{"compound": "Cu_Al at the Σ3 (112)[1-10] STGB in CsCl-type NiAl", "system": "X_Al substitutional at the GB, distance to GB plane 1.3 Å, one X atom per 0.80 nm²", "method": "DFT-r2SCAN", "remark": "not checked against measurements", "impurity segregation energy with respect to a substitutional lattice site in bulk NiAl (negative if bound) [eV]": -0.35}